Simulation summary

crystal	space group	functional	magnetic moment [μB/atom]
TlGeF₃	#8	rev-vdW-DF2	0.00